Simulation summary

Q: What does r2SCAN meta-GGA give for Ag2P7 in C2/m, no. 12?
A: The V/N is 20.4 A^3/atom.

Task: estimate the r2SCAN meta-GGA result for La2CoInSn in P4/mmm.
Answer: abs(CQ) for Co 159 MHz, frequency of the uppermost Co NQR line 34.2 MHz, Vzz(In) -38.4 ×10²¹ V/m², ηQ(In) 0.00, abs(CQ) for In 717 MHz and frequency of the uppermost In NQR line 120 MHz

Task: estimate the HSE06 hybrid DFT result for V2LaK2CsO8 in P21/m, no. 11.
Answer: calculated smallest valence-to-conduction band separation at the same k-point 5.35 eV and calculated Eg^SOC 5.33 eV

Q: What does r2SCAN meta-GGA give for Al4Pd3Ni in P4/mmm, no. 123?
A: The resistivity–mean free path product along the worst axis is 9.80 ×10⁻¹⁶ Ω m².

Q: What does r2SCAN+U shifted to the HSE06 gap give for CoBa2TeO6 in Fm-3m, no. 225?
A: The direct optical absorption onset E_onset at 10 μm⁻¹ is 4.61 eV, the coefficient of direct absorption for 589 nm light is 0.00 per μm and the limiting efficiency of a 0.5-micrometre-thick solar cell based on the direct absorption spectrum is 0.5 %.

Task: estimate the r2SCAN+U result for Cs2Ni(SO4)2·6H2O in P21/c, no. 14.
Answer: elastic constant C46 0.1 GPa

Task: estimate the r2SCAN meta-GGA result for In3Y7C2 in Cmmm, no. 65.
Answer: Vzz(C) 0.26 ×10²¹ V/m² and ηQ(C) 0.23

Task: estimate the HSE06 hybrid DFT result for RuCsHBr6 in P-1, no. 2.
Answer: calculated band gap 1.48 eV

Q: What does r2SCAN meta-GGA give for Ru5Cr2V in Fmm2, no. 42?
A: The plasma frequency is 4.17 eV, the Fermi velocity vF (rms) is 3.15 ×10⁵ m/s, the ρλ is 9.86 ×10⁻¹⁶ Ω m², the smallest intraband plasma frequency is 3.63 eV, the highest plasma frequency ωp in any direction is 4.52 eV and the ρλ product along the best axis is 8.51 ×10⁻¹⁶ Ω m².

Task: estimate the r2SCAN shifted to the HSE06 gap result for Al4ZnCa3O10 in Pca21, no. 29.
Answer: direct optical absorption onset E_onset at 1 μm⁻¹ 5.54 eV, calculated excess of the optical onset over the energy gap 0.16 eV, direct optical absorption onset E_onset at 10 μm⁻¹ 6.83 eV, coefficient of direct absorption for 589 nm light 0.00 per μm and limiting efficiency of a 0.5-micrometre-thick solar cell based on the direct absorption spectrum 0.0 %

Task: estimate the r2SCAN meta-GGA result for ZnCu5 in Cmmm, no. 65.
Answer: shortest Cu–Cu bond length 2.52 Å and shortest Cu–Zn distance 2.55 Å

Task: estimate the r2SCAN meta-GGA result for Sc3SiN in P4/mbm.
Answer: partial DOS of Sc 3d states at EF per eV and Sc atom 0.88, partial DOS of Si 3p states at EF per eV and Si atom 0.10 and partial DOS of N 2p states at EF per eV and N atom 0.054